compound & space group & case & method & remark & result \\
\hline
ordered PtS₀.₈Se₁.₂ & P-3m1, trigonal & Vac_S⁰ (site 2 of 2), 45-atom simulation cell & r²SCAN+D3(BJ) & - & theoretical energy separation between the highest filled and lowest empty states 0.046 eV \\
TlCoBiCl₆ & P312, trigonal & - & SOGGA & - & theoretical energy separation between the highest filled and lowest empty states 0.253 eV \\
LiMnSb & P4/nmm, tetragonal & Sb_Mn⁰, 24-atom simulation cell & HSE & - & theoretical energy separation between the highest filled and lowest empty states 0.000 eV; net spin magnetic moment per cell 4 μ_B; maximum spin magnetic moment on a single atom 4.369 μ_B \\
Cd₇ZnSeTe₇ & R3m, rhombohedral & Vac_Cd⁰ (site 3 of 7), 48-atom simulation cell & rev-vdW-DF2 & - & theoretical energy separation between the highest filled and lowest empty states 0.000 eV \\
SrMoGeO₅ & C2/c, monoclinic & Vac_O⁰ (site 1 of 3), 32-atom simulation cell & r²SCAN+D3(BJ) & - & theoretical energy separation between the highest filled and lowest empty states 0.169 eV \\
Gd2GeO5 & P21/c & Rh substituting for Ge, 1 in 4 & r²SCAN & - & theoretical energy separation between the highest filled and lowest empty states 0.999 eV \\
Bi2STeCl2 & P3m1 & Sb substituting for Te, 25% Sb & r²SCAN0 & - & theoretical energy separation between the highest filled and lowest empty states 0.000 eV \\
NaLuPd₆O₈ & Pm-3, cubic & Na_Pd⁰, 32-atom simulation cell & r²SCAN+D3(BJ)-ATM & doubtful: the moment doesn't fit the electron count, so bands are partly filled on this k-mesh & theoretical energy separation between the highest filled and lowest empty states 0.000 eV \\
24R-SiC & R3m & Zn substituting for Si (site 1 of 8), 12.5% Zn & HSE & - & theoretical energy separation between the highest filled and lowest empty states 0.000 eV \\
In₃Ga₃AlAs₇ & P1, triclinic & - & LDA & - & theoretical energy separation between the highest filled and lowest empty states 0.051 eV \\
brownmillerite Ca₂Al₂O₅ & - & Ta_Al (4-fold site), 1 of 8 replaced & DD-r²SCANH & - & theoretical energy separation between the highest filled and lowest empty states 3.922 eV \\
GeSi₂ & Pmna, orthorhombic & Co_Si (next to 4 Si), 1 of 16 replaced & CAM-B3LYP & - & theoretical energy separation between the highest filled and lowest empty states 0.000 eV \\
Ba₂Si & P31m, trigonal & Ga_Si (3-fold site), 1 of 9 replaced & GGA-PBEsol & - & theoretical energy separation between the highest filled and lowest empty states 0.000 eV \\
Sr₅Sn₃ & Fmmm, orthorhombic & Sb_Sn (8-fold site), 1 of 12 replaced & PBEsol+D3(BJ) & - & theoretical energy separation between the highest filled and lowest empty states 0.000 eV \\
GaAl₆P₂As₅ & Imm2, orthorhombic & Si_As (site 4 of 5), 1 of 10 replaced & HSE & - & theoretical energy separation between the highest filled and lowest empty states 0.000 eV \\
Zr2TiS6 & P-3m1 & neutral Ti vacancy, 36-atom cell & r²SCAN & doubtful: the moment doesn't fit the electron count, so bands are partly filled on this k-mesh & theoretical energy separation between the highest filled and lowest empty states 0.000 eV \\